Compound & Space group & Case & Theory & Remark & Electron affinity (EA) [eV] \\
\hline
SbAsO4 & - & F substituting for O (site 3 of 3) in a sheet, 1 in 16 & HSE06@PBE & doubtful & 4.73 \\
3R-MoSe2 & R3m, No. 160 & sheet, 2 layers & PBE+D2 & - & 3.88 \\
NaAgO2 (100) & C2/m, No. 12 & 8.4 Å film & PBEsol & - & 4.85 \\
Mo2TeS3 & - & sheet & LDA & - & 4.19 \\
MgHgZn2S4 (11-20) & P3m1, No. 156 & 5.9 Å film & PBEsol & - & 3.90 \\
TiSSe & P63mc, No. 186 & sheet, 4 layers & PBE+D3(BJ) & doubtful & 5.77 \\
B4N3P & R-3m, No. 166 & sheet, 1 layer & r2SCAN+D3(BJ) & doubtful & 2.37 \\
rhombohedral Bi2Se3 & - & sheet, 2 layers & HSE06@PBE & - & 4.92 \\
Ga4AlP5 (100) & Imm2, No. 44 & 5.8 Å film & PBE & - & 4.95 \\
InGaS3 & Cm & (010) surface, 5.8 Å film & PBEsol & - & 4.35 \\
CaAl2Ge2 (11-20) & P-3m1, No. 164 & 8.4 Å film & PBE & - & 3.50 \\
rock-salt RbF (001) & - & 5.7 Å film & PBE & - & 0.89 \\